DFT results

diamond cubic elemental silicon, Al-Cr pair (Al<sub>Si</sub>–Cr<sub>i</sub>), charge 0, spin 5/2, about C3v symmetry, nucleus: Si with 4 Si at 2.32 to 2.41 Å and 1 Cr at 2.50 Å, 2.5 Å from the atom with the most spin, mean of 3 alike | HSE06 (remark: the isotropic part lacks core polarization) | ²⁹Si A-tensor principal component of least magnitude 8.14 MHz | ²⁹Si principal hyperfine coupling constant (intermediate in magnitude) 8.86 MHz | ²⁹Si HF tensor principal value A<sub>ii</sub> (largest in magnitude) 10.3 MHz